DFT results

| Compound | System | Functional | Remark | Potential energy (relative to the slab at rest and the projectile far away) [eV] |
|---|---|---|---|---|
| rearranged form of amorphous SiO2 with F | one impact of a neutral 25 eV Ar atom, incident along the normal, on a line that passes 0.56 Å from F 1.4 Å below the top and 0.92 Å from Si 2.3 Å below the top, slab at 0 K, at the moment of the greatest force on the projectile | RPBE on r2SCAN geometries | not checked against measurements; one trajectory, not a mean; a learned potential made the glass | 8.86 |